DFT results

r2SCAN run on tetragonal CoRhScSi2 (100) (I-4m2), d_slab = 5.8 Å finished: mean distance to the closest neighbouring atom = 2.391 Å, extent of the slab's atomic coordinates along the surface normal = 4.139 Å, minimum atomic pair distance r_min = 2.237 Å
r2SCAN run on tetragonal InLa2Zn (110) (P4/mmm), d_slab = 10.6 Å (remark: doubtful: the cells may differ in a second way, such as a distortion that only some of them made, so their differences needn't come from the stated change) finished: E_surf = 0.81 J/m²
r2SCAN run on rhombohedral GaRu2Sc4Sn (R-3m), neutral Sn vacancy (VSn), 32-atom host supercell, chemical potentials taken from the elemental phases finished: ΔEf = 1.35 eV
LDA run on tetragonal C2NTi6 (P42/mnm) (remark: doubtful: it includes the strain energy of another functional's geometry) finished: formation energy per atom = -1.03 eV atom⁻¹
EAM (force field) run on rhombohedral CoNi3Pt3 (11-20) (R3m), d_slab = 5.3 Å finished: E_surf = 2.39 J/m²
PBEsol run on La2InSi2 (P4/mbm), neutral Si vacancy, 30-atom cell finished: density of states within about 0.4 eV of the Fermi energy = 0.491 states/eV per atom
rev-vdW-DF2 run on tetragonal B2NiRu2 (P4/mbm), neutral H interstitial (H_i), 40-atom host supercell, chemical potentials taken from the elemental phases (remark: doubtful: it includes the strain energy of another functional's geometry) finished: ΔEf = 0.65 eV
WC run on rhombohedral Br2CsTl (R-3m), neutral Cs on the Tl site (CsTl), 28-atom host supercell, chemical potentials taken from the elemental phases (remark: doubtful: it includes the strain energy of another functional's geometry) finished: ΔEf = -2.37 eV